Simulation summary

We ran HSE06+D3(BJ) on V2Se5 [P21/m] and found that its calculated energy band gap is 0.00 eV.
When AgPPb [R3m] is calculated with DFT-r2SCAN, the cell volume per atom is 29.5 Å^3/atom.